CsNaZn$_2$Sb$_2$ (space group P-3m1) by DFT (PBEsol) → elastic Debye temperature θ$_D$ 208.9 K